DFT results

1. glassy InGaZnO4, Ga atom (bonded to 4 O at 1.83 to 1.85 Å), pristine, quenched model 6: r²SCAN with semicore states (remark: such values missed their lab check; a learned potential made the glass) quadrupole coupling C_Q of ⁷¹Ga 14.1 MHz
2. sphalerite zinc telluride, substitutional Cu impurity at the Zn site: r²SCAN+rVV10 with HSE06 band edges (remark: spin-orbit coupling matters here, and is left out; less sure for a partly filled d or f shell; this method missed its lab check) transition level above valence band (0/-1) 0.24 eV, transition level below conduction band (0/-1) 2.08 eV; vs lab value: ZnTe (F-43m): defect level above the valence band 148 meV (for Cu, acceptor), defect level above the valence band 0.15 eV (for Cu, acceptor, Zn site)
3. the second intermediate in the aqueous cleavage of the Sn-O bond of Sn(OH)3-OSn(OH)3 (a cluster model of SnO2) by F⁻, 1 further explicit water, etchant at 1 mol/L, a path on which the metal first binds the new group; at this point: with the bond whole and a new group other than water on the metal: ωB97M-V/SMD//B3LYP-D4 Sn-O Wiberg bond order (bond to the leaving group) 0.41, intrinsic atomic orbital charge on the central Sn 2.02 e, intrinsic atomic orbital charge on the leaving O -0.87 e, Sn-F Wiberg bond order (new bond) 0.46
4. HF-induced splitting of SiF3-OSiF3 (SiO2 model cluster) at its Si–O bond under aqueous conditions, explicit solvation by 3 further H2O, 1 mol dm⁻³ etchant, associative mechanism as an alternative to the lowest route found: r²SCAN-D4/SMD//B3LYP-D4 (remark: this method missed its lab check; rough, as a constrained structure stands in for a saddle) Gibbs energy barrier at 25 °C (largest rise from the reactants or any minimum reached first) 25.2 kJ/mol
5. zinc blende Al0.67Sc0.33N with Lu on 4.17% of the cation sites, stress-free, one quasi-random Al30Sc16Lu2N48 cell: DFT (r2SCAN) (remark: the same calculation in HSE06 missed its lab check) computed band gap (counting any defect levels) 3.16 eV
6. a Si dangling bond (backed by two N and one O) near the interface of Si2N2O on Si(001), 3.4 Å into the amorphous Si2N2O from interface 2, total charge 0, reaction: Si-F + H2O → Si-OH + HF: r²SCAN+rVV10 (remark: one path at one site in one model; not checked against measurements) forward barrier 1.47 eV
7. an adlayer of atomic Br on Si-terminated ZrSi2(021) (axes c < a < b), 0.92 nm² cell: r²SCAN+rVV10//rev-vdW-DF2 (remark: not checked against measurements) mean formation energy per adsorbate (7.6 per nm², against Br2(g)) -1.88 eV, mean formation energy per adsorbate (8.7 per nm², against Br2(g)) -1.77 eV, mean formation energy per adsorbate (9.8 per nm², against Br2(g)) -1.71 eV
8. β-gallium(III) oxide [C2/m, no. 12], substitutional Mg impurity at the Ga site complexed with a vacancy on the O sublattice, charge 0, spin 1/2, on the O site with 3 Ga at a mean 1.91 Å and the Ga site with 6 O at a mean 2.00 Å, about C1 symmetry, nucleus: Ga with 5 O at 1.91 to 1.98 Å, 3.52 Å from the atom with the most spin: DD-PBE0 on HSE06 geometries (remark: this charge is never the stable one; the isotropic part lacks core polarization) isotropic ⁶⁹Ga hyperfine coupling a 72.8 MHz, axial ⁶⁹Ga hyperfine coupling b (A∥ = a + 2b) 7.33 MHz